DFT results

[MACE-MPA-0 (machine-learned potential)] TaNbRu2Co2 (space group Imm2): E_f = -0.2 eV per atom
[MACE-MPA-0 (machine-learned potential)] AlB3N3Sb (space group Pmm2) (remark: doubtful: it includes the strain energy of another functional's geometry): E_f = -0.1 eV per atom
[SevenNet-l3i5 (machine-learned potential)] MgGa2S2Se2 (space group C2, #5): E_f = -0.8 eV per atom
[MACE-MPA-0 (machine-learned potential)] HfCoPtSi2 (space group I-4m2): E_f = -0.8 eV per atom